| Formula | Symmetry | Case | Theory | Remark | Vacuum work function [eV] |
|---|---|---|---|---|---|
| BiPd7Te2 | I4/mmm | (100) face, t_film = 8.7 Å | HSE | - | 4.7 |
| Ti2IrGe2 | C2/m | (001) surface, 8.4 Å film | GGA-PBEsol | - | 4.2 |
| FeCrVSi | F-43m | (110) face, t_film = 4.0 Å | rMS-RPBEl | doubtful | 4.3 |
| Ga4Ti2La | - | (100) thin film, roughly 14 angstroms thick, using the ordered phase's crystallographic axes, outermost gallium atoms replaced by aluminum | HISS | - | 4.3 |
| LaCu2P2 | - | (10-11) film, about 12 Å thick (on the ordered crystal's own axes), with Zr for the outermost La | HSE | - | 5.1 |
| CuNiS4 | - | P_S center (site 2 of 2) in a sheet, 1 in every 24 substituted | HSE | - | 5.3 |
| NbW3Mo2 | Imma | (110) surface, 8.1 Å film | HISS | - | 4.0 |
| Pd5Pt | P-6m2 | (11-20) face, t_film = 4.1 Å | HSE | - | 4.7 |